transition state in the aqueous oxidation of the Si-Si bond of Si(SiH3)2(OH)-SiH3 (a cluster model of silicon) by Br2, 3 further explicit waters, etchant at 1 mol/L, one-step oxidation; at this point: 2 Si-Br bonds form, Si-Si breaks and Br-Br breaks by B3LYP-D4/C-PCM -> Si–Si(leaving group) distance 2.513 Å, absolute value of the imaginary frequency 102 cm⁻¹, forming Si–Br bond distance 2.904 Å, entering group–reaction centre–leaving group angle 65 °